Calculated properties

## a Ga vacancy near the interface of SiO2 on the polar faces of Al0.25Ga0.75N, 0.8 Å into the Al0.25Ga0.75N from interface 1, the metal face, (0001), of Al0.25Ga0.75N against SiO2, at a site bonded to 3 N + 1 O
HSE06 results
remark: one site in one model; this method missed its lab check
isotropic N-14 hyperfine coupling of the atom with the most spin (charge state +2): 25.4 MHz

## a Ga vacancy near the interface of Si3N4 on the polar faces of Al0.25Ga0.75N, 0.7 Å into the Al0.25Ga0.75N from interface 1, the metal face, (0001), of Al0.25Ga0.75N against Si3N4, at a site bonded to 4 N
HSE06 results
remark: one site in one model; this method missed its lab check
isotropic N-14 hyperfine coupling of the atom with the most spin (charge state -1): 20.0 MHz

## N on O's site near the interface of amorphous HfO2 on amorphous InGaZn4O7, 0.8 Å into the amorphous InGaZn4O7 from interface 2, at a site bonded to 1 Hf + 1 In + 2 Zn
HSE06 results
remark: one site in one model; this method missed its lab check
isotropic N-14 hyperfine coupling of the atom with the most spin (charge state +4): 36.5 MHz

## Ga dangling bond with three N back-bonds plus an added Cl atom near the interface between SiO2 and the polar faces of GaN, interface 1 (SiO2 on Ga-polar GaN(0001)), 0.6 Å into the GaN
HSE06 results
remark: one site in one model; the passivant also bonds to other atoms; this method missed its lab check
isotropic N-14 hyperfine coupling of the atom with the most spin (charge state +1): 33.7 MHz